DFT results

Compound & Space group & Case & Theory & Remark & Result \\
\hline
hexagonal zinc sulphide & P6$_3$mc, no. 186 & cleavage along the (0001) plane, WZ phase & DFT (r2SCAN) & this method missed its lab check; may depend on the slab's thickness; leaves out plastic flow and lattice trapping & ideal brittle (Griffith) fracture toughness under mode I loading 0.411 MPa m^0.5 \\
cubic nickel disilicide & Fm$\bar{3}$m, no. 225 & cleavage along the (100) plane, cubic fluorite phase & DFT (r2SCAN) & this method missed its lab check; leaves out plastic flow and lattice trapping & Griffith K_Ic for the least tough crack-front direction 0.70 MPa m^0.5; highest mode-I Griffith critical stress intensity K$_G$ among all crack-front directions 0.75 MPa m^0.5 \\
cubic boron nitride & F$\bar{4}$3m, no. 216 & cleavage along the (100) plane & DFT (r2SCAN) & this method missed its lab check; may depend on the slab's thickness; leaves out plastic flow and lattice trapping & Griffith K_Ic for the least tough crack-front direction 2.89 MPa m^0.5; highest mode-I Griffith critical stress intensity K$_G$ among all crack-front directions 2.91 MPa m^0.5 \\
tetragonal tantalum phosphide & I4$_1$md, no. 109 & cleavage along the (100) plane, crystallizing in a NbAs-type lattice & DFT (r2SCAN) & this method missed its lab check; r2SCAN probably overstates the clean faces' magnetism; the clean faces are a reconstruction, which may need heat to form; leaves out plastic flow and lattice trapping & Griffith K_Ic for the least tough crack-front direction 1.27 MPa m^0.5; highest mode-I Griffith critical stress intensity K$_G$ among all crack-front directions 1.38 MPa m^0.5 \\
cubic TiRu & Pm$\bar{3}$m, no. 221 & cleavage along the (100) plane & DFT (r2SCAN) & this method missed its lab check; r2SCAN probably overstates the clean faces' magnetism; leaves out plastic flow and lattice trapping & Griffith K_Ic for the least tough crack-front direction 1.43 MPa m^0.5; highest mode-I Griffith critical stress intensity K$_G$ among all crack-front directions 1.45 MPa m^0.5 \\
cubic zinc(II) selenide & F$\bar{4}$3m, no. 216 & cleavage along the (111) plane & DFT (r2SCAN) & this method missed its lab check; may depend on the slab's thickness; leaves out plastic flow and lattice trapping & Griffith K_Ic for the least tough crack-front direction 0.326 MPa m^0.5; highest mode-I Griffith critical stress intensity K$_G$ among all crack-front directions 0.331 MPa m^0.5 \\